Simulation summary

Within r2SCAN, Li2W2O7 (P-1) (+1% biaxial strain in the (001) plane) is found to have a ΔE vs. the undeformed cell of 0.770 meV per atom and a mean biaxial stress (tension positive) of 1.272 GPa.

Within PET-OMat-S (machine-learned potential), TiHfS4 (I-4m2, no. 119) (under biaxial strain of +1.5% in the (100) plane) is found to have a ΔE vs. the undeformed cell of 3.371 meV per atom and a mean biaxial stress (tension positive) of 1.568 GPa.

Within MACE-MPA-0 (machine-learned potential), GaIn4ScN6 (C2/m, no. 12) (under biaxial strain of -2.4% in the (001) plane) is found to have a ΔE vs. the undeformed cell of 13.22 meV per atom and a mean biaxial stress (tension positive) of -7.504 GPa.

Ga6P5As (Pmm2, no. 25) (under biaxial strain of -0.8% in the (100) plane) was studied in MACE-MPA-0 (machine-learned potential), where its ΔE vs. the undeformed cell equals 1.347 meV per atom and its mean biaxial stress (tension positive) equals -1.264 GPa.

La2S3 (Pnma) (+1% biaxial strain in the (001) plane) was studied in PET-OMat-S (machine-learned potential), where its ΔE vs. the undeformed cell equals 1.791 meV per atom and its mean biaxial stress (tension positive) equals 1.128 GPa.

Within PET-OMat-S (machine-learned potential), NiPdTi2Si4 (Pm, no. 6) ([010], [001] shear strain component = +6.75%) is found to have a ΔE vs. the undeformed cell of 22.17 meV per atom and a shearing stress of 6.955 GPa.

Al2GaAsSb2 (P3m1, no. 156) (under biaxial strain of -0.75% in the (0001) plane) was studied in PBE, where its ΔE vs. the undeformed cell equals 1.249 meV per atom and its mean biaxial stress (tension positive) equals -0.915 GPa.

Within PBEsol, Cd3In2SnO8 (Cm) (+1.6% biaxial strain in the (010) plane, other dimensions held) is found to have a ΔE vs. the undeformed cell of 5.091 meV per atom and a mean biaxial stress (tension positive) of 3.655 GPa.

Within GFN1-xTB (tight binding), NiCo4Si10 (R-3m, no. 166) (under biaxial strain of +1.6% in the (10-10) plane) is found to have a ΔE vs. the undeformed cell of 3.896 meV per atom and a mean biaxial stress (tension positive) of 2.706 GPa.

Within PET-OMAD-S (machine-learned potential), Cd4S3Se (P-43m, no. 215) (-2% uniaxial deformation along [110]) is found to have a ΔE vs. the undeformed cell of 1.467 meV per atom and a stress along the uniaxial loading direction (positive for tension) of -0.926 GPa.

Within PBE, Hg2SeTe (R3m, no. 160) ([0001] axis strained by +2%, remaining dimensions unchanged) is found to have a ΔE vs. the undeformed cell of 2.335 meV per atom and a stress along the uniaxial loading direction (positive for tension) of 1.265 GPa.

W10GeSi5 (Fmm2) (+3.6% uniaxial strain along [010]) was studied in PET-MAD-S 1.6 (machine-learned potential), where its ΔE vs. the undeformed cell equals 16.97 meV per atom and its stress along the uniaxial loading direction (positive for tension) equals 10.31 GPa.